- clean anatase-TiO2(101) slab, Ga atom (bonded to 3 C, and to O of the surface) of intact adsorbed GaMe3, surface concentration Γ = 0.86 nm⁻²: HSE06 ΔSCF on r2SCAN+rVV10 geometries (remark: not checked against measurements) core-level Ga 2p3/2 binding-energy shift (relative to Ga bonded to 3 C in gaseous GaMe3) -1.78 eV
- amorphous In-Zn oxide (In:Zn = 5:1), O atom (of a hydroxyl; neighbours Zn at 1.91 Å (which has 5 O), In at 2.10 Å (5 O); H at 1.005 Å; 1.0 Å from the defect) at interstitial H (charge -1; as a hydroxyl; nearest metals Zn at 2.3 Å, Zn at 2.6 Å, In at 2.7 Å, In at 2.7 Å and In at 3.0 Å): HSE06 ΔSCF on r2SCAN geometries (remark: a learned potential made the glass; it may ionize in a larger cell; metals trap two of the electrons, and in HSE06 such forms are almost never as stable as charge +1; includes a lasting rearrangement of the glass; without the cell's charged background, about 0.2 eV higher per unit of positive charge) core-level O 1s binding-energy shift (relative to its element's mean in the defect-free film) 0.89 eV
- β-Si3N4(10-10) with 4.5 NH2 and 4.5 NH per nm², band of the N-H stretch of NH bonded to two Si (5 modes per cell) at the reacting site before the step N-H* + HfCl4 → N-HfCl3* + HCl, 1.3 nm² cell: rev-vdW-DF2 mean length of the stretching bonds 1.023 Å
- HfO2 (Pca21), N on O's site next to Ta on Hf's site, charge +1, spin 1/2, on the O site with 3 Hf at a mean 2.10 Å, about C1 symmetry, nucleus: O with 3 Hf at 2.03 to 2.15 Å, 2.84 Å from the atom with the most spin: r2SCAN on HSE06 geometries (remark: the electron may be partly the host's own; in a test radical the isotropic part was over 25% off the all-electron value) isotropic ¹⁷O hyperfine coupling a -7.80 MHz, axial ¹⁷O hyperfine coupling b (A∥ = a + 2b) -3.45 MHz
- MgAl2O4 spinel (Fd-3m), P on O's site, with the pure elements as reservoirs: rev-vdW-DF2 with HSE06 band edges (remark: not checked against measurements) formation energy with Fermi level in mid gap 9.55 eV, most stable charge with Fermi level in mid gap 0.00 e
- Ir(111), with a quarter layer of O in fcc hollows (2×2), C atom (bonded to H and 2 C; one of 2 alike) of intact adsorbed (1,3-cyclohexadiene)(methylcyclopentadienyl)iridium, coverage 0.98 per nm²: r2SCAN ΔSCF on r2SCAN+rVV10 geometries (remark: its lab check passed, but had no case like this; partly dissociated, with a bond stretched by over 18%; a bond of the surface opens) core-level C 1s binding energy (from the Fermi level, calibrated to one measured line) 283.15 eV
- the reaction SiBrN(CH3)2* → SiN(CH3)2* + Br* on Si-terminated ZrSi2(021) (axes c < a < b): optB88-vdW//rev-vdW-DF2 (remark: the same calculation in rev-vdW-DF2 missed its lab check; the barrier may be too low, as DFT didn't follow the whole path) activation barrier from the adsorbed reactant 0.15 eV
- the aqueous cleavage of the Si-O bond of SiF3-OAl(OH)3⁻ (a cluster model of a silicate of Al) by water (helped by H3PO4), 3 further explicit waters, etchant at 1 mol/L, associative path: r2SCAN-D4/SMD//B3LYP-D4 (remark: this method missed its lab check; the vibrations don't confirm a saddle; the metal has fewer neighbors than in many solids, so may react far more easily than its film; the metal may hold too few waters; forms with a further bridge, which can be much lower, were left out) Gibbs energy barrier at 25 °C (largest rise from the reactants or any minimum reached first) 41.0 kJ/mol, log10 of the Eyring rate per bond in s⁻¹ (25 °C, 1 mol/L of etchant) 5.6